With DFT (r2SCAN), we obtain for RaPbSn (P3m1) a m_e* (DOS) of 0.69 mₑ, an effective density of states in the conduction band at 300 K of 1.4e+19 per cm³, an energy of the next conduction band above the lowest one of 0.80 eV, an effective mass of holes of 0.098 mₑ, a DOS effective mass m*_DOS (holes) of 1.1 mₑ and a hole effective density of states (Nv) at 300 K of 2.8e+19 per cm³.
With r²SCAN+rVV10, we obtain for NaHS4 (P-1, no. 2) a m_e* (DOS) of 5.3 mₑ, an effective density of states in the conduction band at 300 K of 3e+20 per cm³, an energy of the next conduction band above the lowest one of 0.90 eV, an effective mass of holes of 1.7 mₑ, a DOS effective mass m*_DOS (holes) of 2.0 mₑ and a hole effective density of states (Nv) at 300 K of 6.8e+19 per cm³.
With DFT (r2SCAN), we obtain for NaPtPaSe3 (Cmcm) a m_e* (DOS) of 16 mₑ, an effective density of states in the conduction band at 300 K of 1.5e+21 per cm³, an energy of the next conduction band above the lowest one of 0.00 eV, an effective mass of holes of 1.3 mₑ, a DOS effective mass m*_DOS (holes) of 3.8 mₑ and a hole effective density of states (Nv) at 300 K of 1.9e+20 per cm³.
Calculations on Y4GeO8 (Pnma, no. 62) with DFT (r2SCAN) yield a m_e* (DOS) of 0.54 mₑ, an effective density of states in the conduction band at 300 K of 1e+19 per cm³, an energy of the next conduction band above the lowest one of 0.16 eV, an effective mass of holes of 1.9 mₑ, a DOS effective mass m*_DOS (holes) of 7.0 mₑ and a hole effective density of states (Nv) at 300 K of 4.7e+20 per cm³.
With DFT (r2SCAN), we obtain for ordered Na0.5Li0.5H (R-3m, no. 166) a m_e* (DOS) of 1.8 mₑ, an effective density of states in the conduction band at 300 K of 5.9e+19 per cm³, an energy of the next conduction band above the lowest one of 0.12 eV, an effective mass of holes of 1.2 mₑ, a DOS effective mass m*_DOS (holes) of 11 mₑ and a hole effective density of states (Nv) at 300 K of 9.2e+20 per cm³.
Calculations on Sb2Te2O7 (C2/m) with r²SCAN+rVV10 yield a m_e* (DOS) of 2.3 mₑ, an effective density of states in the conduction band at 300 K of 9e+19 per cm³, an energy of the next conduction band above the lowest one of 0.01 eV, an effective mass of holes of 1.5 mₑ, a DOS effective mass m*_DOS (holes) of 3.5 mₑ and a hole effective density of states (Nv) at 300 K of 1.7e+20 per cm³.
Calculations on C10H20Cl2N2O2Si2 (P21/c, no. 14) with r²SCAN+rVV10 yield a m_e* (DOS) of 15 mₑ, an effective density of states in the conduction band at 300 K of 1.4e+21 per cm³, an energy of the next conduction band above the lowest one of 0.00 eV, an effective mass of holes of 3.9 mₑ, a DOS effective mass m*_DOS (holes) of 4.7 mₑ and a hole effective density of states (Nv) at 300 K of 2.6e+20 per cm³.
Calculations on AlSiPo (R-3m, no. 166) with r²SCAN+rVV10 yield a m_e* (DOS) of 1.9 mₑ, an effective density of states in the conduction band at 300 K of 6.5e+19 per cm³, an energy of the next conduction band above the lowest one of 0.02 eV, an effective mass of holes of 0.30 mₑ, a DOS effective mass m*_DOS (holes) of 0.46 mₑ and a hole effective density of states (Nv) at 300 K of 7.8e+18 per cm³.
With r²SCAN+U, we obtain for CeCrBO5 (C2/c) a m_e* (DOS) of 25 mₑ, an effective density of states in the conduction band at 300 K of 3.1e+21 per cm³, a splitting between the lowest CB and the next like-spin CB of 0.00 eV, a separation between the spin-up and spin-down conduction band minima of 0.17 eV, an effective mass of holes of 3.7 mₑ and a DOS effective mass m*_DOS (holes) of 6.1 mₑ.
Calculations on KCu(CO3)F (Pmc21, no. 26) with DFT (r2SCAN) yield a m_e* (DOS) of 9.5 mₑ, an effective density of states in the conduction band at 300 K of 7.3e+20 per cm³, a splitting between the lowest CB and the next like-spin CB of 0.00 eV, an effective mass of holes of 2.0 mₑ, a DOS effective mass m*_DOS (holes) of 2.1 mₑ and a hole effective density of states (Nv) at 300 K of 7.7e+19 per cm³.
Calculations on Ba2AcPaAs4 (P2/m, no. 10) with r²SCAN+rVV10 yield a m_e* (DOS) of 0.59 mₑ, an effective density of states in the conduction band at 300 K of 1.2e+19 per cm³, an energy of the next conduction band above the lowest one of 0.11 eV, an effective mass of holes of 0.44 mₑ, a DOS effective mass m*_DOS (holes) of 0.44 mₑ and a hole effective density of states (Nv) at 300 K of 7.3e+18 per cm³.
With r²SCAN+rVV10, we obtain for Mn3PS8 (R-3m, no. 166) a m_e* (DOS) of 4.0 mₑ, an effective density of states in the conduction band at 300 K of 2e+20 per cm³, a splitting between the lowest CB and the next like-spin CB of 0.00 eV, an effective mass of holes of 1.4 mₑ, a DOS effective mass m*_DOS (holes) of 7.0 mₑ and a hole effective density of states (Nv) at 300 K of 4.6e+20 per cm³.
With r²SCAN+U, we obtain for KMoO(PO4)Cl (P4/nmm, no. 129) a m_e* (DOS) of 10 mₑ, an effective density of states in the conduction band at 300 K of 8.2e+20 per cm³, a splitting between the lowest CB and the next like-spin CB of 0.00 eV, an effective mass of holes of 6.7 mₑ, a DOS effective mass m*_DOS (holes) of 7.8 mₑ and a hole effective density of states (Nv) at 300 K of 5.5e+20 per cm³.
With r²SCAN+U+rVV10, we obtain for K4Mn3Cl10 (I4/mmm, no. 139) a m_e* (DOS) of 2.6 mₑ, an effective density of states in the conduction band at 300 K of 1e+20 per cm³, a splitting between the lowest CB and the next like-spin CB of 0.01 eV, an effective mass of holes of 5.7 mₑ, a DOS effective mass m*_DOS (holes) of 4.6 mₑ and a hole effective density of states (Nv) at 300 K of 2.5e+20 per cm³.
Calculations on NaAgZrTe3 (P21/m, no. 11) with r²SCAN+rVV10 yield a m_e* (DOS) of 0.70 mₑ, an effective density of states in the conduction band at 300 K of 1.5e+19 per cm³, an energy of the next conduction band above the lowest one of 0.17 eV, an effective mass of holes of 0.50 mₑ, a DOS effective mass m*_DOS (holes) of 0.95 mₑ and a hole effective density of states (Nv) at 300 K of 2.3e+19 per cm³.
With r²SCAN+rVV10, we obtain for Ag2SnTeS2 (Imm2, no. 44) a m_e* (DOS) of 0.098 mₑ, an effective density of states in the conduction band at 300 K of 7.6e+17 per cm³, an energy of the next conduction band above the lowest one of 1.62 eV, an effective mass of holes of 0.46 mₑ, a DOS effective mass m*_DOS (holes) of 1.0 mₑ and a hole effective density of states (Nv) at 300 K of 2.6e+19 per cm³.
With r²SCAN+U, we obtain for RbCrReO6 (C2, no. 5) a m_e* (DOS) of 7.5 mₑ, an effective density of states in the conduction band at 300 K of 5.2e+20 per cm³, a splitting between the lowest CB and the next like-spin CB of 0.67 eV, a separation between the spin-up and spin-down conduction band minima of 0.71 eV, an effective mass of holes of 5.1 mₑ and a DOS effective mass m*_DOS (holes) of 10 mₑ.
With DFT (r2SCAN), we obtain for Rb3Nb(O2)4 (I-42m, no. 121) a m_e* (DOS) of 2.7 mₑ, an effective density of states in the conduction band at 300 K of 1.1e+20 per cm³, an energy of the next conduction band above the lowest one of 0.65 eV, an effective mass of holes of 6.8 mₑ, a DOS effective mass m*_DOS (holes) of 10 mₑ and a hole effective density of states (Nv) at 300 K of 7.9e+20 per cm³.
With DFT (r2SCAN), we obtain for CsK2PdF5 (P4/mbm) a m_e* (DOS) of 28 mₑ, an effective density of states in the conduction band at 300 K of 3.8e+21 per cm³, an energy of the next conduction band above the lowest one of 0.00 eV, an effective mass of holes of 50 mₑ, a DOS effective mass m*_DOS (holes) of 42 mₑ and a hole effective density of states (Nv) at 300 K of 6.7e+21 per cm³.
With DFT (r2SCAN), we obtain for LaFeN3 (C2/m, no. 12) a m_e* (DOS) of 4.3 mₑ, an effective density of states in the conduction band at 300 K of 2.2e+20 per cm³, a splitting between the lowest CB and the next like-spin CB of 0.05 eV, an effective mass of holes of 1.6 mₑ, a DOS effective mass m*_DOS (holes) of 4.3 mₑ and a hole effective density of states (Nv) at 300 K of 2.2e+20 per cm³.
Calculations on Ba2Bi2O2Te3 (C2/m, no. 12) with r²SCAN+rVV10 yield a m_e* (DOS) of 1.6 mₑ, an effective density of states in the conduction band at 300 K of 5.2e+19 per cm³, an energy of the next conduction band above the lowest one of 0.13 eV, an effective mass of holes of 0.37 mₑ, a DOS effective mass m*_DOS (holes) of 0.80 mₑ and a hole effective density of states (Nv) at 300 K of 1.8e+19 per cm³.
With r²SCAN+rVV10, we obtain for C18H24CuN6O6 (P-1) a m_e* (DOS) of 8.7 mₑ, an effective density of states in the conduction band at 300 K of 6.4e+20 per cm³, a splitting between the lowest CB and the next like-spin CB of 1.60 eV, a separation between the spin-up and spin-down conduction band minima of 1.65 eV, an effective mass of holes of 26 mₑ and a DOS effective mass m*_DOS (holes) of 8.9 mₑ.
Calculations on ordered Cs1.5Rb0.5TlBr3 (C2/m, no. 12) with r²SCAN+rVV10 yield a m_e* (DOS) of 0.63 mₑ, an effective density of states in the conduction band at 300 K of 1.2e+19 per cm³, an energy of the next conduction band above the lowest one of 0.98 eV, an effective mass of holes of 4.3 mₑ, a DOS effective mass m*_DOS (holes) of 6.4 mₑ and a hole effective density of states (Nv) at 300 K of 4e+20 per cm³.
Calculations on Cd4B6O13 (I-43m, no. 217) with DFT (r2SCAN) yield a m_e* (DOS) of 0.56 mₑ, an effective density of states in the conduction band at 300 K of 1.1e+19 per cm³, an energy of the next conduction band above the lowest one of 3.78 eV, an effective mass of holes of 7.5 mₑ, a DOS effective mass m*_DOS (holes) of 22 mₑ and a hole effective density of states (Nv) at 300 K of 2.5e+21 per cm³.
Calculations on Tl4CrI6 (Cccm) with r²SCAN+U+rVV10 yield a m_e* (DOS) of 3.7 mₑ, an effective density of states in the conduction band at 300 K of 1.8e+20 per cm³, a splitting between the lowest CB and the next like-spin CB of 0.00 eV, an effective mass of holes of 10 mₑ, a DOS effective mass m*_DOS (holes) of 7.2 mₑ and a hole effective density of states (Nv) at 300 K of 4.8e+20 per cm³.
With r²SCAN+rVV10, we obtain for LiAg2CuBr4 (Pmn21, no. 31) a m_e* (DOS) of 0.28 mₑ, an effective density of states in the conduction band at 300 K of 3.8e+18 per cm³, an energy of the next conduction band above the lowest one of 1.80 eV, an effective mass of holes of 4.4 mₑ, a DOS effective mass m*_DOS (holes) of 5.4 mₑ and a hole effective density of states (Nv) at 300 K of 3.1e+20 per cm³.
With r²SCAN+rVV10, we obtain for ordered Rb1.5Li0.5NpS3 (C2/m, no. 12) a m_e* (DOS) of 11 mₑ, an effective density of states in the conduction band at 300 K of 8.8e+20 per cm³, a splitting between the lowest CB and the next like-spin CB of 0.04 eV, an effective mass of holes of 20 mₑ, a DOS effective mass m*_DOS (holes) of 14 mₑ and a hole effective density of states (Nv) at 300 K of 1.4e+21 per cm³.
Calculations on CaEu2B10O19 (C2, no. 5) with DFT (r2SCAN) yield a m_e* (DOS) of 13 mₑ, an effective density of states in the conduction band at 300 K of 1.2e+21 per cm³, a splitting between the lowest CB and the next like-spin CB of 0.03 eV, a separation between the spin-up and spin-down conduction band minima of 4.02 eV, an effective mass of holes of 8.9 mₑ and a DOS effective mass m*_DOS (holes) of 8.6 mₑ.
With r²SCAN+rVV10, we obtain for CuAlAt4 (I-4, no. 82) a m_e* (DOS) of 0.21 mₑ, an effective density of states in the conduction band at 300 K of 2.4e+18 per cm³, an energy of the next conduction band above the lowest one of 1.06 eV, an effective mass of holes of 1.5 mₑ, a DOS effective mass m*_DOS (holes) of 3.5 mₑ and a hole effective density of states (Nv) at 300 K of 1.7e+20 per cm³.
Calculations on C6H5F (P43212, no. 96) with r²SCAN+rVV10 yield a m_e* (DOS) of 8.5 mₑ, an effective density of states in the conduction band at 300 K of 6.3e+20 per cm³, an energy of the next conduction band above the lowest one of 0.00 eV, an effective mass of holes of 4.9 mₑ, a DOS effective mass m*_DOS (holes) of 9.9 mₑ and a hole effective density of states (Nv) at 300 K of 7.8e+20 per cm³.
Calculations on K2Ca4Si8O21 (P-1) with DFT (r2SCAN) yield a m_e* (DOS) of 0.50 mₑ, an effective density of states in the conduction band at 300 K of 8.8e+18 per cm³, an energy of the next conduction band above the lowest one of 1.37 eV, an effective mass of holes of 18 mₑ, a DOS effective mass m*_DOS (holes) of 13 mₑ and a hole effective density of states (Nv) at 300 K of 1.1e+21 per cm³.
With DFT (r2SCAN), we obtain for Bi4MnS7 (C2/m) a m_e* (DOS) of 0.32 mₑ, an effective density of states in the conduction band at 300 K of 4.6e+18 per cm³, a splitting between the lowest CB and the next like-spin CB of 0.37 eV, an effective mass of holes of 1.1 mₑ, a DOS effective mass m*_DOS (holes) of 1.3 mₑ and a hole effective density of states (Nv) at 300 K of 3.7e+19 per cm³.